Calculated properties

crystal; symmetry; case; functional; remark; result
MgCu4Bi; No. 216; Mn_Cu center, 1 out of 16; DFT-PBEsol; -; "near-E_F spin polarization -9.45 %; total magnetization of the cell 3.742 μ_B; largest atomic spin magnetic moment 3.504 μ_B"
Np4SO3; No. 221; -; DFT-HSE06; -; largest atomic spin magnetic moment 3.424 μ_B
Sr5Au4Ge; P4/mmm; -; DFT-r2SCAN; -; density of states within about 0.2 eV of the Fermi energy 0.622 states/eV per atom
Au8Al; No. 139; (101) slab, thickness t = 3.6 Å; HSEsol; doubtful; density of states within about 0.2 eV of the Fermi energy 0.362 states/eV per atom
Ta2CoNi5Al4; No. 139; -; DFT-r2SCAN; -; "density of states within about 0.4 eV of the Fermi energy 0.665 states/eV per atom; formation energy referenced to the P4/mmm phases of TaCo3Al2 and TaNi3Al2 9.079 meV/atom"
ZrTaC2; No. 129; (001) slab, thickness t = 9.1 Å; DFT-HSE06; -; work function φ 3.14 eV
Mn2GeBr6; C2/m; sheet, 1 layer; rVV10; -; "hole eff. mass (directional harmonic avg.) 0.879 m0; largest atomic spin magnetic moment 4.519 μ_B"
CaRu2Zn2B; No. 123; -; DFT-r2SCAN; -; density of states within about 0.4 eV of the Fermi energy 0.597 states/eV per atom